Simulation summary

| formula | space group | method | remark | ΔHf [eV/atom] | expt. |
|---|---|---|---|---|---|
| AlCdInO4 | R3m | r2SCAN | - | -2.15 | - |
| HfMo2PtS8 | C2/m | PBEsol | - | -0.72 | - |
| Mg7Ga | #225 | r2SCAN | - | -0.01 | - |
| ScAsSe3 | P21/m | PBEsol | - | -0.89 | - |
| Zn4Se2STe | #6 | LDA | - | -0.46 | - |
| CdSnAsSb | #24 | PBEsol | - | -0.02 | - |
| HfZrTiTeSe5 | P1 | LDA | - | -1.23 | - |
| Ti3Co6NiPt2 | C2/m | MACE-MPA-0 (machine-learned potential) | - | -0.46 | - |
| HfSnS3Te | #156 | r2SCAN+rVV10 | - | -1.05 | - |
| Ag2GaAlO4 | #82 | r2SCAN | - | -1.71 | - |
| Ag2GeS3 | #36 | optB88-vdW | doubtful: it includes the strain energy of another functional's geometry | -0.31 | formation enthalpy -198 kJ/mol (298 K, EMF) |
| Mg3HgZn2S2Se4 | P1 | PET-OMat-S+D3(BJ) (machine-learned potential) | - | -0.91 | - |
| SrGe5Te6 | #12 | HSE06 | - | -0.29 | - |
| B4NP2Sb | P3m1 | RPA@r2SCAN | - | 0.10 | - |
| HfAl2Si | #119 | HSE06 | doubtful: it includes the strain energy of another functional's geometry | -0.40 | - |
| K3Tl2InI6 | #8 | MS2 | doubtful: it includes the strain energy of another functional's geometry | -1.10 | - |